Computed values

MnCoPtGa, (110) film, about 8 Å thick / GGA-PBEsol / net magnetic moment μ 1.20 μB/atom
Al2SiSe [I-42d] / HSE / C44 44.84 GPa / Poisson's ratio (Hill) 0.270 / longitudinal wave speed c_L in a polycrystal 6.293 km s⁻¹ / polycrystalline shear wave velocity 3.534 km s⁻¹ / Debye temperature from elastic wave velocities 409.7 K
Ti3V2C5 [C2/m] / DFT-LDA / D(E) averaged from about 0.4 eV below to about 0.4 eV above E_F 0.355 states/eV per atom
WGeAs [C2/m], (110) facet, 12.1 Å thin film / BEEF-vdW / electron work function 5.05 eV
Sr2Ni3, (110) film, about 9 Å thick, with La for the outermost Sr / HSE / D(E) averaged from about 0.2 eV below to about 0.2 eV above E_F 0.370 states/eV per atom
Y6BiO12 [R-3], S substituting for O (3-fold site), 4.17% S / r2SCAN+SOC / D(E) averaged from about 0.4 eV below to about 0.4 eV above E_F 0.001 states/eV per atom
ordered LiBa₀.₅Sr₀.₅Bi [P-3m1], (11-20) facet, 9.9 Å thin film / HSE / ionization potential (IP) 3.56 eV
CaRuGa2 [R-3m], (11-20) surface, 6.3 Å film / r²SCAN / D(E) averaged from about 0.2 eV below to about 0.2 eV above E_F 0.740 states/eV per atom
MgHf₃Ti₂Ni₆ [Immm] / BLYP (remark: doubtful: it includes the strain energy of another functional's geometry) / heat of formation -0.41 eV/atom
HgZn3SSe3 [Cm], (010) surface, 4.0 Å film / DFT-LDA / E_vac − E_CBM 3.85 eV
Sb₆S₄Te₅, 2D sheet / GGA-PBEsol (remark: doubtful) / E_vac − E_CBM 4.36 eV
FeIr2Pt [I-4m2] / r²SCAN / D(E) averaged from about 0.4 eV below to about 0.4 eV above E_F 0.769 states/eV per atom / spin polarisation near the Fermi level -7.11 % / highest spin moment of any atom 3.351 Bohr magnetons
Sr₂NbO₄ [I4/mmm], (100) facet, 6.0 Å thin film / HSEsol (remark: doubtful: it includes the strain energy of another functional's geometry) / surface energy γ 1.07 J m-2
Lu₂ScAlO₆ [C2/m], Zr-for-Sc substitution, substitution level 1/4 / r²SCAN / ΔE_sub 2.48 eV
BeZnS2 [I-42d], (110) surface, 7.2 Å film / GGA-PBEsol / E_vac − E_CBM 3.25 eV
BeSiSb₂ [I-42d], Al-for-Si substitution, substitution level 1/8 / r²SCAN / ΔE_sub -0.28 eV